Relaxed structures from a DFT study of interstitial Cu at the Ga core of the Frank partial of vacancy type in GaAs (F-43m)

They can include metastable forms and reference structures, such as a clean host or a free molecule. Learned potentials proposed many of the starting structures, and made any amorphous part.

The defect in the dipole's cell (As308CuGa308, charge -3), relaxed in r2SCAN:
617
Lattice="21.3215 -21.2769 -1.8854 20.0624 21.2769 1.9412 0 0 16.0337" pbc="T T T"
As 23.978 -11.879 0.05
Ga 26.301 -11.04 0.03
As 26.299 -8.582 0.036
Ga 28.553 -7.615 0.009
As 33.08 -7.459 0.025
Ga 7.862 -6.632 0.04
Ga 35.276 -6.26 0.049
As 28.524 -5.21 0.029
Ga 24 -4.536 0.038
As 7.907 -4.168 0.034
Ga 30.575 -3.885 0.026
As 35.289 -3.733 0.039
Ga 10.274 -3.609 -0.038
Ga 3.352 -2.962 0.025
Ga 37.64 -2.85 0.047
As 24.071 -2.104 0.041
Ga 29.566 -1.701 0.045
Ga 26.346 -1.251 -0.031
As 3.493 -0.478 0.039
As 37.711 -0.352 0.037
As 19.105 -18.341 0.081
Ga 21.493 -17.582 0.086
As 21.587 -15.118 0.067
Ga 23.95 -14.344 0.059
Ga 16.954 -14.092 0.07
As 17.007 -11.629 0.065
Ga 19.354 -10.945 0.062
Ga 12.429 -10.399 0.069
As 19.382 -8.497 0.062
As 12.444 -7.949 0.082
Ga 21.706 -7.754 0.053
Ga 14.812 -7.388 0.056
As 21.701 -5.31 0.055
As 14.841 -4.959 0.059
Ga 17.185 -4.326 0.071
As 17.227 -1.908 0.099
Ga 19.538 -1.173 0.089
Ga 12.679 -0.602 0.092
Ga 14.946 2.111 0.215
As 12.59 1.735 0.859
Ga 9.484 7.57 1.809
As 7.373 6.176 1.937
As 14.091 7.644 1.92
As 9.544 10.029 1.883
As 16.309 11.022 1.946
Ga 11.694 11.333 1.911
Ga 27.472 -14.295 2.033
As 27.486 -11.789 2.04
Ga 29.693 -10.615 2.021
As 29.766 -8.157 2.038
Ga 25.15 -7.777 2.044
As 8.956 -7.572 2.047
Ga 31.902 -6.802 2.037
As 25.12 -5.333 2.043
Ga 27.375 -4.424 2.017
As 31.916 -4.302 2.014
As 4.493 -3.849 2.03
Ga 34.057 -2.939 2.035
As 27.572 -2 1.979
As 7.141 -0.685 2.044
As 34.083 -0.295 2.024
Ga 4.806 0.303 2.028
Ga 38.947 0.454 2.042
Ga 31.927 1.04 1.983
Ga 25.308 1.934 2.035
As 4.974 2.806 2.002
As 32.171 3.52 1.99
Ga 7.389 3.603 2.006
Ga 34.555 4.051 2.008
As 25.306 4.347 2.023
Ga 27.65 4.92 2.014
Ga 20.822 5.298 2.033
As 34.66 6.535 2.003
As 27.723 7.356 1.997
As 20.844 7.739 1.997
Ga 30.099 7.873 1.991
Ga 23.157 8.475 1.998
Ga 16.329 8.578 1.967
As 30.123 10.324 1.989
As 23.186 10.919 1.981
Ga 25.525 11.603 1.983
Ga 18.61 11.863 1.963
As 25.56 14.049 1.973
As 18.638 14.321 1.951
Ga 20.976 15.101 1.963
As 21.044 17.56 1.953
As 22.679 -18.411 2.093
Ga 17.938 -17.488 2.084
As 25.127 -15.157 2.065
As 18.068 -15.007 2.074
Ga 20.43 -14.278 2.073
As 20.484 -11.815 2.065
As 13.551 -11.324 2.063
Ga 22.823 -11.051 2.056
Ga 15.904 -10.708 2.068
As 22.841 -8.595 2.056
As 15.925 -8.26 2.071
Ga 18.273 -7.617 2.067
Ga 11.304 -6.965 2.056
As 18.294 -5.182 2.074
As 11.321 -4.49 2.059
Ga 20.61 -4.451 2.067
Ga 13.727 -4.114 2.065
Ga 6.879 -3.179 2.051
As 20.689 -2.016 2.073
As 13.696 -1.721 2.074
Ga 23.003 -1.256 2.071
Ga 16.069 -1.074 2.091
As 22.992 1.174 2.051
As 16.249 1.317 2.097
Ga 18.517 2.09 2.07
As 18.534 4.521 2.051
Ga 13.979 5.248 2.13
As 11.559 4.748 2.512
Cu 29.659 -1.568 2.941
As 12.74 1.49 3.383
As 10.856 6.876 3.683
Ga 30.516 -3.785 3.933
Ga 12.903 8.267 3.908
As 12.903 10.698 3.917
As 15.152 14.247 3.939
As 17.499 17.599 3.944
As 19.961 20.873 3.941
Ga 26.293 -11.03 4.045
As 12.448 -7.934 4.039
Ga 28.532 -7.54 4.032
As 33.092 -7.497 4.029
Ga 35.272 -6.266 4.05
As 28.488 -5.135 4.046
As 35.274 -3.737 4.045
Ga 3.347 -2.965 4.025
As 3.485 -0.482 4
As 37.704 -0.35 4.045
Ga 1.153 0.392 3.991
Ga 35.354 0.52 4.036
As 30.554 0.56 3.953
As 26.402 1.127 4.049
Ga 15.028 2.115 4.03
As 8.556 2.605 4.04
As 35.619 3.06 4.021
Ga 3.754 3.641 3.988
As 28.745 4.116 4.036
As 21.917 4.446 4.042
Ga 31.128 4.515 4.008
Ga 24.226 5.18 4.044
As 31.21 6.965 3.999
Ga 33.578 7.496 4.008
As 24.272 7.613 4.001
As 17.434 7.777 3.993
Ga 26.609 8.274 3.98
Ga 19.728 8.581 4.001
As 26.64 10.707 3.98
As 19.745 11.03 3.976
Ga 29.014 11.25 3.99
Ga 15.133 11.767 3.951
Ga 22.07 11.79 3.983
As 22.115 14.246 3.971
Ga 24.467 14.961 3.98
Ga 17.465 15.128 3.952
Ga 19.866 18.397 3.951
As 19.107 -18.342 4.092
Ga 21.496 -17.585 4.098
As 21.588 -15.12 4.08
Ga 23.95 -14.346 4.072
Ga 16.96 -14.086 4.075
As 23.975 -11.877 4.063
As 17.013 -11.625 4.07
Ga 19.36 -10.94 4.07
Ga 12.437 -10.384 4.053
As 26.299 -8.566 4.051
As 19.388 -8.491 4.07
Ga 21.713 -7.749 4.063
Ga 14.813 -7.365 4.082
Ga 7.863 -6.648 4.056
As 21.718 -5.304 4.068
As 14.836 -4.932 4.093
Ga 24.019 -4.526 4.061
Ga 17.187 -4.322 4.079
As 7.902 -4.189 4.062
Ga 37.627 -2.85 4.058
As 24.137 -2.096 4.072
As 17.245 -1.904 4.072
Ga 26.446 -1.262 4.087
Ga 19.562 -1.17 4.069
Ga 12.688 -0.794 4.13
Ga 8.231 0.1 4.147
As 19.564 1.262 4.098
Ga 21.868 2.01 4.059
As 15.161 4.508 4.096
Ga 17.422 5.342 4.053
Ga 10.268 -3.652 4.163
Ga 11.038 3.102 4.244
As 10.336 -1.242 4.806
Ga 28.611 1.818 4.794
Ga 30.417 -1.646 5.173
Ga 9.563 7.339 5.798
As 9.603 9.886 5.841
As 7.354 6.142 5.902
As 13.996 7.529 5.949
Ga 11.698 11.298 5.916
Ga 27.506 -14.316 6.049
As 27.495 -11.806 6.039
Ga 29.719 -10.659 5.963
As 29.77 -8.186 6.011
Ga 31.906 -6.833 6.026
As 31.856 -4.364 5.999
As 4.464 -3.86 6.036
Ga 34.012 -2.995 6.042
As 34.098 -0.329 6.028
Ga 4.664 0.326 6.022
Ga 31.955 1.013 6.003
As 4.954 2.811 5.993
As 32.181 3.519 6.002
Ga 7.381 3.597 6.016
Ga 34.553 4.068 6.019
As 25.348 4.329 6.03
Ga 27.674 5.064 6.014
Ga 20.808 5.285 6.047
As 34.667 6.547 6.016
As 27.71 7.462 6.004
As 20.856 7.729 6
Ga 30.104 7.895 6.005
Ga 16.245 8.516 5.989
Ga 23.168 8.473 6.003
As 30.131 10.345 6
As 23.188 10.914 5.987
As 16.284 10.981 5.965
Ga 25.53 11.582 5.992
Ga 18.588 11.843 5.976
As 25.562 14.032 5.986
As 18.625 14.307 5.962
Ga 20.964 15.094 5.97
As 21.036 17.556 5.959
As 22.69 -18.409 6.107
Ga 17.934 -17.486 6.091
As 25.143 -15.156 6.075
As 18.065 -15.004 6.083
Ga 20.427 -14.275 6.081
As 20.485 -11.81 6.075
As 13.541 -11.304 6.071
Ga 22.822 -11.044 6.067
Ga 15.903 -10.721 6.075
As 22.845 -8.586 6.068
As 15.928 -8.279 6.074
Ga 25.155 -7.761 6.058
As 8.971 -7.579 6.062
Ga 18.273 -7.622 6.075
Ga 11.355 -7.09 6.071
As 25.144 -5.314 6.068
As 18.293 -5.188 6.08
As 11.405 -4.667 6.079
Ga 20.608 -4.457 6.074
Ga 27.397 -4.375 6.078
Ga 13.738 -4.009 6.099
Ga 6.832 -3.175 6.051
As 20.673 -2.024 6.08
As 27.669 -1.965 6.12
As 13.844 -1.568 6.138
Ga 22.996 -1.271 6.081
Ga 16.193 -1.034 6.089
As 6.911 -0.659 6.077
Ga 38.954 0.451 6.052
As 22.953 1.161 6.061
As 16.053 1.368 6.133
Ga 25.24 1.892 6.05
Ga 18.386 2.105 6.084
As 18.507 4.532 6.075
Ga 13.884 5.08 6.083
As 12.097 3.445 6.388
As 10.36 -1.188 7.341
Ga 28.607 1.832 7.273
Ga 30.039 -1.639 7.533
As 10.712 6.893 7.855
Ga 12.824 8.224 7.94
As 12.885 10.675 7.935
As 15.143 14.254 7.949
As 17.501 17.604 7.95
Ga 26.302 -11.033 8.05
Ga 28.551 -7.583 8.037
As 33.081 -7.473 8.049
Ga 10.274 -3.61 7.978
Ga 3.351 -2.962 8.041
Ga 8.29 0.215 7.978
Ga 1.158 0.393 8.029
Ga 35.343 0.519 8.035
As 30.592 0.624 8.032
As 8.598 2.826 8.031
As 35.615 3.059 8.023
Ga 3.775 3.641 8.001
As 28.741 4.135 7.999
As 21.924 4.444 8.045
Ga 31.13 4.512 8.008
Ga 24.231 5.179 8.017
As 31.211 6.965 8.012
Ga 33.575 7.51 8.017
As 24.27 7.612 8.012
As 17.446 7.776 7.988
Ga 26.608 8.27 8.028
Ga 19.737 8.578 7.994
As 26.637 10.702 8.008
As 19.747 11.027 7.98
Ga 29.009 11.248 8.007
Ga 15.108 11.77 7.957
Ga 22.07 11.786 7.987
As 22.108 14.24 7.976
Ga 24.456 14.952 7.983
Ga 17.458 15.134 7.96
Ga 19.871 18.402 7.961
As 19.985 20.878 7.953
As 19.104 -18.341 8.096
Ga 21.493 -17.581 8.103
As 21.588 -15.117 8.084
Ga 23.95 -14.342 8.077
Ga 16.954 -14.091 8.087
As 23.98 -11.876 8.067
As 17.008 -11.628 8.083
Ga 19.356 -10.943 8.079
Ga 12.43 -10.399 8.088
As 26.303 -8.573 8.057
As 19.386 -8.494 8.08
As 12.446 -7.948 8.1
Ga 21.71 -7.749 8.074
Ga 14.813 -7.387 8.073
Ga 7.862 -6.632 8.057
Ga 35.267 -6.261 8.067
As 21.714 -5.304 8.079
As 28.506 -5.174 8.077
As 14.844 -4.958 8.075
Ga 24.015 -4.521 8.076
Ga 17.189 -4.325 8.085
As 7.907 -4.168 8.05
Ga 30.578 -3.895 8.072
As 35.268 -3.734 8.052
Ga 37.623 -2.849 8.061
As 24.12 -2.09 8.101
As 17.238 -1.907 8.107
Ga 26.42 -1.25 8.097
Ga 19.555 -1.175 8.09
Ga 12.679 -0.601 8.105
As 3.491 -0.478 8.056
As 37.696 -0.349 8.053
As 26.405 1.139 8.053
As 19.568 1.256 8.058
Ga 21.869 2.008 8.063
Ga 10.668 4.404 8.125
As 15.106 4.518 8.121
Ga 17.38 5.344 8.083
Ga 14.946 2.115 8.23
As 12.591 1.736 8.873
Ga 9.483 7.572 9.822
As 14.088 7.649 9.941
As 9.543 10.03 9.894
Ga 11.697 11.326 9.936
Ga 27.473 -14.295 10.049
Ga 29.696 -10.616 10.033
As 4.493 -3.849 10.045
As 34.069 -0.294 10.045
Ga 4.806 0.303 10.043
Ga 31.902 1.043 10.05
As 4.974 2.806 10.018
As 32.169 3.52 10.032
Ga 7.389 3.603 10.023
Ga 34.552 4.052 10.029
As 25.302 4.352 10.044
Ga 27.647 4.923 10.029
Ga 20.822 5.298 10.045
As 7.373 6.177 9.952
As 34.659 6.535 10.021
As 27.723 7.359 10.017
As 20.844 7.738 10.011
Ga 30.099 7.872 10.02
Ga 23.157 8.475 10.012
Ga 16.328 8.579 9.984
As 30.124 10.324 10.012
As 23.186 10.919 9.996
As 16.307 11.023 9.963
Ga 25.525 11.602 10.001
Ga 18.608 11.863 9.98
As 25.561 14.048 9.99
As 18.635 14.321 9.966
Ga 20.974 15.1 9.979
As 21.042 17.56 9.969
As 22.679 -18.411 10.109
Ga 17.938 -17.49 10.101
As 25.127 -15.157 10.081
As 18.066 -15.01 10.091
Ga 20.429 -14.279 10.09
As 20.484 -11.814 10.083
As 27.487 -11.79 10.057
As 13.546 -11.333 10.081
Ga 22.824 -11.048 10.074
Ga 15.9 -10.714 10.086
As 22.844 -8.591 10.075
As 15.922 -8.265 10.088
As 29.77 -8.16 10.053
Ga 25.155 -7.766 10.065
As 8.955 -7.571 10.064
Ga 18.27 -7.621 10.084
Ga 11.304 -6.965 10.073
Ga 31.904 -6.796 10.057
As 25.14 -5.319 10.078
As 18.291 -5.186 10.09
As 11.32 -4.491 10.075
Ga 20.605 -4.454 10.084
Ga 27.394 -4.379 10.095
As 31.908 -4.301 10.065
Ga 13.727 -4.113 10.08
Ga 6.879 -3.178 10.067
Ga 34.047 -2.941 10.057
As 20.67 -2.017 10.09
As 13.696 -1.721 10.085
Ga 22.977 -1.255 10.088
Ga 16.069 -1.074 10.097
As 7.142 -0.684 10.06
Ga 38.945 0.454 10.054
As 22.989 1.176 10.072
As 16.249 1.317 10.109
Ga 25.306 1.941 10.064
Ga 18.517 2.09 10.081
As 18.534 4.521 10.064
Ga 13.978 5.252 10.148
As 27.621 -1.961 10.159
As 11.559 4.751 10.53
As 12.74 1.491 11.397
As 10.855 6.879 11.699
Ga 29.534 -1.695 11.826
Ga 12.902 8.269 11.932
As 12.901 10.702 11.946
Ga 3.347 -2.965 12.041
As 3.486 -0.482 12.015
Ga 1.154 0.392 12.005
As 30.531 0.5 12.018
Ga 35.363 0.517 12.037
Ga 15.028 2.114 12.044
As 35.619 3.053 12.036
Ga 3.755 3.641 12.004
Ga 31.116 4.488 12.047
As 31.205 6.944 12.028
Ga 33.571 7.485 12.028
As 24.269 7.619 12.017
As 17.434 7.776 12.009
Ga 26.608 8.272 12
Ga 19.728 8.58 12.016
As 26.64 10.706 11.999
As 19.745 11.03 11.991
Ga 29.013 11.252 12.009
Ga 15.133 11.768 11.969
Ga 22.07 11.79 11.998
As 15.15 14.248 11.956
As 22.115 14.245 11.987
Ga 24.466 14.961 11.996
Ga 17.463 15.129 11.968
As 17.496 17.599 11.954
Ga 19.864 18.396 11.965
As 19.959 20.873 11.955
As 19.109 -18.343 12.108
Ga 21.498 -17.586 12.114
As 21.588 -15.121 12.097
Ga 23.949 -14.348 12.089
Ga 16.944 -14.107 12.092
As 23.972 -11.881 12.079
As 17.002 -11.642 12.087
Ga 19.35 -10.951 12.087
Ga 26.29 -11.04 12.062
Ga 12.434 -10.388 12.07
As 26.293 -8.579 12.069
As 19.379 -8.502 12.087
As 12.445 -7.937 12.056
Ga 21.703 -7.759 12.081
Ga 28.529 -7.579 12.052
As 33.087 -7.473 12.06
Ga 14.809 -7.369 12.098
Ga 7.862 -6.646 12.073
Ga 35.278 -6.262 12.07
As 21.701 -5.316 12.088
As 28.518 -5.186 12.078
As 14.831 -4.935 12.109
Ga 24 -4.54 12.084
Ga 17.18 -4.324 12.093
As 7.901 -4.187 12.078
Ga 30.565 -3.849 12.055
As 35.286 -3.735 12.058
Ga 37.638 -2.851 12.072
As 24.035 -2.11 12.12
As 17.226 -1.906 12.085
Ga 26.308 -1.285 12.092
Ga 19.536 -1.167 12.079
Ga 12.689 -0.794 12.144
As 37.711 -0.352 12.061
As 26.376 1.113 12.082
As 19.556 1.264 12.113
Ga 21.857 2.015 12.073
As 8.557 2.605 12.057
As 28.73 4.102 12.051
As 15.161 4.507 12.112
As 21.912 4.45 12.058
Ga 24.219 5.189 12.059
Ga 17.423 5.341 12.068
Ga 10.268 -3.651 12.178
Ga 8.233 0.1 12.163
Ga 11.039 3.102 12.26
As 10.338 -1.242 12.82
Ga 28.599 1.803 12.8
Ga 9.564 7.336 13.814
As 7.355 6.141 13.918
As 9.607 9.884 13.854
Ga 11.694 11.311 13.944
Ga 29.73 -10.67 13.98
As 29.786 -8.194 14.026
As 31.896 -4.268 14.049
As 34.131 -0.332 14.049
Ga 4.665 0.325 14.039
Ga 31.926 0.855 14.021
As 4.954 2.811 14.009
As 32.151 3.408 14.025
Ga 7.381 3.597 14.033
Ga 34.522 4.023 14.036
As 25.335 4.34 14.047
Ga 27.667 5.051 14.034
As 34.647 6.512 14.033
As 13.999 7.525 13.968
As 27.708 7.451 14.023
As 20.855 7.731 14.017
Ga 30.101 7.892 14.022
Ga 16.247 8.515 14.006
Ga 23.165 8.476 14.021
As 30.128 10.342 14.017
As 23.187 10.917 14.004
As 16.286 10.98 13.981
Ga 25.529 11.583 14.009
Ga 18.589 11.842 13.992
As 25.562 14.033 14.003
As 18.626 14.306 13.977
Ga 20.965 15.093 13.986
As 21.037 17.555 13.973
As 22.691 -18.409 14.124
Ga 17.937 -17.487 14.107
As 25.144 -15.157 14.092
As 18.064 -15.007 14.099
Ga 20.426 -14.276 14.097
Ga 27.507 -14.318 14.065
As 20.484 -11.811 14.091
As 27.498 -11.808 14.055
As 13.536 -11.313 14.086
Ga 22.823 -11.044 14.083
Ga 15.897 -10.728 14.091
As 22.847 -8.585 14.083
As 15.921 -8.286 14.09
Ga 25.159 -7.755 14.073
As 8.97 -7.577 14.078
Ga 18.265 -7.628 14.092
Ga 11.354 -7.09 14.087
Ga 31.901 -6.781 14.051
As 25.159 -5.305 14.078
As 18.278 -5.195 14.096
As 11.403 -4.667 14.095
Ga 20.59 -4.462 14.089
Ga 27.423 -4.362 14.077
Ga 13.736 -4.009 14.116
As 4.464 -3.859 14.053
Ga 6.832 -3.174 14.068
Ga 34.073 -2.953 14.062
As 20.612 -2.027 14.1
As 27.766 -1.939 14.068
Ga 22.911 -1.26 14.101
Ga 16.188 -1.035 14.108
As 6.912 -0.659 14.093
Ga 38.961 0.451 14.067
As 22.934 1.169 14.079
As 16.05 1.367 14.149
Ga 25.219 1.911 14.063
Ga 18.381 2.106 14.102
As 18.506 4.532 14.092
Ga 13.886 5.076 14.1
Ga 20.806 5.287 14.064
As 13.841 -1.568 14.156
As 12.097 3.443 14.406
Ga 28.61 1.815 15.277
As 10.36 -1.187 15.358
As 10.711 6.893 15.873
Ga 8.291 0.215 15.996
Ga 1.16 0.393 16.047
As 30.55 0.507 16.035
As 26.396 1.138 16.047
As 8.598 2.827 16.048
As 35.62 3.053 16.04
Ga 3.776 3.64 16.017
As 28.735 4.114 16.02
Ga 31.122 4.489 16.006
Ga 24.226 5.185 16.038
As 31.207 6.946 16.019
Ga 33.569 7.499 16.03
As 24.267 7.616 16.031
As 17.447 7.774 16.005
Ga 12.824 8.222 15.956
Ga 26.606 8.268 16.044
Ga 19.738 8.578 16.012
As 12.888 10.673 15.952
As 26.636 10.701 16.023
As 19.748 11.027 15.998
Ga 29.007 11.25 16.022
Ga 15.111 11.769 15.974
Ga 22.071 11.787 16.005
As 22.108 14.241 15.993
As 15.148 14.253 15.966
Ga 24.456 14.953 16
Ga 17.463 15.133 15.977
As 17.509 17.603 15.965
Ga 19.877 18.402 15.977
As 19.991 20.878 15.968
Ga 35.365 0.519 16.061
As 19.561 1.258 16.079
Ga 21.86 2.013 16.084
Ga 10.667 4.404 16.141
As 21.92 4.448 16.065
As 15.108 4.514 16.138
Ga 17.381 5.343 16.102
